zinc-blende AsGa (F-43m), interstitial W (W_i), net charge +2, S = 1 spin state, roughly trigonal (C_3v) by HSE06 → total spin-up minus spin-down population of the As atoms 0.43 electrons, total spin-up minus spin-down population of the Ga atoms 0.13 electrons, total spin-up minus spin-down population of the W atoms 1.45 electrons